Simulation summary

| crystal | symmetry | method | volume [Å³/atom] |
|---|---|---|---|
| MnCo4Ga3 | Pmmm | PET-OMat-S (machine-learned potential) | 11.9 |
| CaAu4In2Sn | R-3m | PBEsol | 20.8 |